formula  system  method  result
[Y(C3H2O4)2(H2O)5]- (solvent: water)  square antiprismatic, singlet, ligand bound by 3 carboxyl O; ligand, in any protonation state: malonate  B3LYP-D4/C-PCM with no outer waters  d(O–H) of the most positively charged hydrogen 0.971 angstrom; zero point energy E_ZP 603.9 kJ mol⁻¹; coordination number of yttrium 8
[Pt(C2H6NO)(H2O)2]+ in aqueous media  square planar, singlet, ligand bound by 1 alcohol O and 1 amine N; ligand, in any protonation state: ethanolamine  B3LYP-D4/C-PCM with no outer waters  d(O–H) of the most positively charged hydrogen 0.974 angstrom; zero point energy E_ZP 372.8 kJ mol⁻¹; coordination number of platinum 4
[Fe(C6H5O2)(H2O)4]+ in aqueous media  octahedral, quintet, ligand bound by 1 phenolic O and 1 phenolic OH, protonated at coordinated phenolic O; ligand, in any protonation state: catecholate  B3LYP-D4/C-PCM with no outer waters  d(O–H) of the most positively charged hydrogen 0.970 angstrom; zero point energy E_ZP 509.9 kJ mol⁻¹; coordination number of iron 6
aqueous [La(H3SiO4)(OH)(H2O)6]⁺  square antiprismatic, singlet, ligand bound by 1 O, protonated at O ×3; ligand, in any protonation state: silicate  B3LYP-D4/C-PCM with no outer waters  d(O–H) of the most positively charged hydrogen 0.970 angstrom; zero point energy E_ZP 524.9 kJ mol⁻¹; coordination number of lanthanum 8
Ag(SO4)(OH)²⁻ (aq)  linear, singlet, ligand bound by 1 sulfuryl O; ligand, in any protonation state: sulfate  B3LYP-D4/C-PCM with no outer waters  d(O–H) of the most positively charged hydrogen 0.969 angstrom; zero point energy E_ZP 73.3 kJ mol⁻¹; coordination number of silver 2
aqueous [Pt(C2H3O2)(OH)3(H2O)2]  octahedral, singlet, ligand bound by 1 carboxyl O; ligand, in any protonation state: acetate  B3LYP-D4/C-PCM with no outer waters  d(O–H) of the most positively charged hydrogen 0.975 angstrom; zero point energy E_ZP 376.0 kJ mol⁻¹; coordination number of platinum 6
aqueous [Zr(C2H4NO2)(OH)(H2O)4]²⁺ ion  pentagonal bipyramidal, singlet, ligand bound by 1 O on N and 1 carbonyl O, protonated at amide N; ligand, in any protonation state: acetohydroxamate  B3LYP-D4/C-PCM with no outer waters  d(O–H) of the most positively charged hydrogen 0.972 angstrom; zero point energy E_ZP 467.4 kJ mol⁻¹; coordination number of zirconium 7
[Y(C5H7O2)(OH)(H2O)5]+ in aqueous media  square antiprismatic, singlet, ligand bound by 2 carbonyl O; ligand, in any protonation state: acetylacetonate  B3LYP-D4/C-PCM with no outer waters  d(O–H) of the most positively charged hydrogen 0.970 angstrom; zero point energy E_ZP 636.5 kJ mol⁻¹; coordination number of yttrium 8
[Sn(C3H3O4)(H2O)3]+ in aqueous media  distorted seesaw, singlet, ligand bound by 1 carboxyl O, protonated at carboxyl O; ligand, in any protonation state: malonate  B3LYP-D4/C-PCM with no outer waters  d(O–H) of the most positively charged hydrogen 0.977 angstrom; zero point energy E_ZP 366.0 kJ mol⁻¹; coordination number of tin 4
aqueous [Cu(C7H6N2)(H2O)5]²⁺ ion  octahedral, doublet, ligand bound by 1 ring N, protonated at ring N; ligand, in any protonation state: benzimidazole  B3LYP-D4/C-PCM with no outer waters  d(O–H) of the most positively charged hydrogen 0.972 angstrom; zero point energy E_ZP 639.7 kJ mol⁻¹; coordination number of copper 6
aqueous [Mn(C2H7NO)2(H2O)2]²⁺ ion  distorted octahedral, sextet, ligand bound by 2 alcohol OH and 2 amine N, protonated at coordinated alcohol O ×2; ligand, in any protonation state: ethanolamine  B3LYP-D4/C-PCM with no outer waters  d(O–H) of the most positively charged hydrogen 0.971 angstrom; zero point energy E_ZP 652.5 kJ mol⁻¹; coordination number of manganese 6